First-principles data

Calculations on K1 Li1 Mg1 O2 (C2/m, #12) with DD-RSH-CAM yield a calculated widest DOS gap near the Fermi level E_F of 7.363 eV and a calculated gap between the highest occupied and lowest unoccupied levels of 7.363 eV.
Calculations on Fe5 Sb4 (I4/m, #87) with DFT-PBEsol yield a polycrystalline transverse sound velocity of 2.073 km/s and a Θ_D (elastic) of 268.7 K.
Calculations on Pt5 Rh1 Ta6 (Immm, #71) with DFT-PBEsol yield a bulk modulus B of 270 GPa.
Calculations on the (010) surface of CaMgAuIn (Cmc21) (5.2 Å film) with DFT-PBEsol yield an electron work function of 3.0 eV.
Calculations on Al1 B1 Cu2 Se4 (I-4, #82) with DFT (r2SCAN) yield a formation energy per atom of -0.5 eV/atom.
Calculations on a neutral H vacancy in H1 Na3 Te1 (Pm-3m, #221) (supercell size: 40 atoms) with DFT (r2SCAN) yield a net spin magnetisation per cell of 1 μ_B and a largest on-site spin moment of 0.017 μ_B.
Calculations on As4 Ge1 Sn1 Zn2 (I-4, #82) with DFT-PBEsol yield a bulk modulus B of 64 GPa.
With BEEF-vdW, we obtain for a neutral Au-on-Cs antisite defect in Au1 Bi1 Cs2 (Cmcm, #63) (supercell size: 32 atoms) a calculated widest DOS gap near the Fermi level E_F of 0.565 eV and a calculated gap between the highest occupied and lowest unoccupied levels of 0.565 eV.
With DFT (r2SCAN), we obtain for Co2 Ni6 Sc1 Ti3 (Cm, #8) (remark: doubtful: a missing or small moment may come from starting with too little spin, or none) a mass density of 7.326 g cm⁻³, a mean nearest-neighbor separation of 2.432 Å, a unit-cell parameter a of 8.245 Å, a cell parameter along the b axis of 4.699 Å, a lattice constant c of 8.147 Å and an avg. distance from Co to its 6 NNs of 2.380 Å.
Calculations on a neutral Pt-on-Ru antisite defect in Al4 Co1 Pt1 Ru2 (Cmmm, #65) (relative to the pure elements, supercell of 32 atoms) with PET-OMat-S (machine-learned potential) yield a formation enthalpy of -1.0 eV.
With hybrid DFT (HSE06), we obtain for a Cu-for-vanadium substitution in Mg1 O5 V2 (Cmcm, #63) (site fraction 1/12) (remark: doubtful) a calculated widest DOS gap near the Fermi level E_F of 1.151 eV.
Calculations on a Zn-for-Cu substitution (site 2 of 2) in ordered Ba0.5Sr1.5Cu (C2/m, #12) (site fraction 1/12) with hybrid DFT (HSE06) yield a near-Fermi-level density of states (DOS, window half-width ≈ 0.4 eV) of 0.745 states/eV per atom.
With rev-vdW-DF2, we obtain for As2 Bi4 Po6 Se3 (C2/m, #12) a formation energy per atom of -0.1 eV/atom.
With rVV10, we obtain for an isolated sheet of As1 Cd1 I1 Sr1 (R-3m, #166) (1-layer-thick film) an ionization potential (IP) of 5.6 eV.
With rev-vdW-DF2, we obtain for Al2 Ga1 S3 (C2/m, #12) a formation energy per atom of -0.9 eV/atom.
Calculations on Co4SiGe3 (Cm) with DFT (r2SCAN) yield a mean atomic volume of 12 Å³ per atom.
Calculations on an As-for-S substitution (site 3 of 3) in Pt1 S3 Te1 Zr1 (P3m1, #156) (x_As = 16.7%) with rVV10 yield a near-Fermi-level density of states (DOS, window half-width ≈ 0.4 eV) of 0.345 states/eV per atom.
With r2SCAN+rVV10, we obtain for a neutral Se vacancy (site 6 of 7) in TaW3SSe7 (Cm) (24-atom cell) (remark: doubtful: the cells may differ in a second way, such as a distortion that only some of them made, so their differences needn't come from the stated change) a near-Fermi-level density of states (DOS, window half-width ≈ 0.4 eV) of 0.249 states/eV per atom.
Calculations on a neutral La vacancy in C1 La3 Tl1 (Pm-3m, #221) (relative to the pure elements, supercell of 35 atoms) with PET-OMAD-S (machine-learned potential) yield a formation enthalpy of 0.9 eV.
With hybrid DFT (HSE06), we obtain for a (110) slab of Mn4 Nb5 Ru1 (P4/mmm, #123) (t_film = 4.3 Å) a near-Fermi-level density of states (DOS, window half-width ≈ 0.2 eV) of 0.526 states/eV per atom, a spin polarization ratio near the Fermi energy of -20.32 % and a largest on-site spin moment of 3.412 μ_B.
Calculations on a Cl-for-O substitution in plutonium oxyfluoride (P4/nmm, #129) (site fraction 1/8) with hybrid DFT (HSE06) yield a net spin magnetisation per cell of 41 μ_B and a largest on-site spin moment of 5.139 μ_B.
With N12, we obtain for the (100) surface of AgCuAl2Te4 (I-42m) (12.1 Å film) an ionization potential (IP) of 4.8 eV.
With hybrid DFT (HSE06), we obtain for Ag7 Au2 Ga2 (C2/m, #12) (remark: doubtful: it includes the strain energy of another functional's geometry) a formation energy per atom of 0.0 eV/atom.
With optB88-vdW, we obtain for a neutral In vacancy (site 1 of 5) in Al1 As2 In5 Sb4 (P1, #1) (relative to the pure elements, supercell of 36 atoms) (remark: doubtful: it includes the strain energy of another functional's geometry) a formation enthalpy of 2.2 eV.